With rMS-RPBEl, we obtain for AlBa2P2 [Cmc21, #36] (in the Ba2InP2 lattice) (remark: doubtful) a DOS within ~0.2 eV of EF of 0.308 states/eV per atom.
With evGW0@PBEsol, we obtain for chalcopyrite CdSiP2 a theoretical minimum direct band gap of 1.894 eV. As measured, CdSiP2 (I-42d) has a smallest direct gap of 2.75 eV (chalcopyrite, 300 K, A, B, C transitions unresolved, electroreflectance).
Calculations on Zn2PtO4 [Cmmm] with GGA-PBEsol (remark: doubtful) yield a hole effective mass mh* harmonically averaged over directions of 1.012 m_e.
With r2SCAN-L, we obtain for NiFeCaSi2 [I-4m2, #119] a mean atomic volume of 15.0 Å³ per atom.